Simulation summary

[linear response in r2SCAN] Nb₅P₃ [I4/mcm], spin-orbit: if heavy: EPC constant λ (r2SCAN, SOC-corrected where applicable) = 1.20
[linear response in r2SCAN] YB [P63/mmc], spin-orbit: if heavy: EPC constant λ (r2SCAN, SOC-corrected where applicable) = 0.62
[linear response in r2SCAN] AlNb₄Ti [P4/mmm], spin-orbit: if heavy: EPC constant λ (r2SCAN, SOC-corrected where applicable) = 0.91
[linear response in r2SCAN] InLa₂H [P4/nmm], spin-orbit: if heavy (remark: relaxed again to a volume 9% larger than its try's): EPC constant λ (r2SCAN, SOC-corrected where applicable) = 0.27
[linear response in r2SCAN] NbZr₄N₂ [I4/mmm], spin-orbit: if heavy: EPC constant λ (r2SCAN, SOC-corrected where applicable) = 1.37
[linear response in r2SCAN] Mg₆B₂N [P6̄m2], spin-orbit: if heavy: EPC constant λ (r2SCAN, SOC-corrected where applicable) = 0.58
[linear response in r2SCAN] Y₃CS [C2/m], spin-orbit: if heavy: EPC constant λ (r2SCAN, SOC-corrected where applicable) = 0.24
[linear response in r2SCAN] MnP-type PdGe [Pnma]: EPC constant λ (r2SCAN, SOC-corrected where applicable) = 0.32